{"formula": "rock-salt GaTe", "sg": "Fm-3m, cubic", "case": "neutral Te on the Ga site, cell size N_atoms = 32", "xc": "revPBE", "mean density of states in a window of roughly ±0.4 eV centred on EF [states/eV per atom]": 0.386}
{"formula": "tetragonal ordered SrZr0.5Ti0.5O3", "sg": "I4/m, tetragonal", "case": "(100) surface plane, 5.6 Å thick layer", "xc": "LDA+U", "theoretical direct band gap [eV]": 4.053}